formula  space group  method  result
AsCdGePSn  P1  r²SCAN+rVV10  ΔH_f -0.06 eV per atom
CrNb₃O₆  P1  r²SCAN+U  average volume per atom 11.1 A^3/atom